Y at the Σ13 (431)[-111] STGB in bcc Mo (substituting for Mo 2.3 Å from the boundary plane, one solute atom per 1.01 nm²) was studied in r2SCAN (remark: this method missed its lab check), where its segregation energy from a substitutional site in bulk Mo (negative if bound) equals -0.35 eV.